fcc Ni (spins alternating (111) planes) was studied in DFT-PBE (remark: doubtful: it includes the strain energy of another functional's geometry), where its energy with respect to the ferromagnetically initialized state equals 56.44 meV per Ni atom. Within DFT-r2SCAN, PtNi3 intermetallic in C2/m (no spin) (remark: doubtful: it includes the strain energy of another functional's geometry) is found to have an energy with respect to the ferromagnetically initialized state of 151.8 meV per Ni atom. ZnNi2O4 spinel (spins alternating (001) planes) was studied in AM05 (remark: doubtful: it includes the strain energy of another functional's geometry), where its energy with respect to the ferromagnetically initialized state equals 25.35 meV per Ni atom.